| crystal | space group | system | method | remark | binding energy to the dislocation (positive = attractive) at a Fermi level 0.76 eV above the VBM [eV] | binding energy to the dislocation (positive = attractive) at a Fermi level 2.61 eV above the VBM [eV] |
|---|---|---|---|---|---|---|
| hexagonal SiC | P6₃mc | P_Si at the Si core of the basal-plane 90° Shockley partial dislocation, 4H polytype, Burgers vector 1/3⟨1-100⟩, line along ⟨11-20⟩, glide plane (0001), core structure: glide set, with the single-period reconstruction, one defect per 12.3 Å of line | HSE06 on r2SCAN geometries | the same calculation in r2SCAN missed its lab check in Si | 0.55 | 1.84 |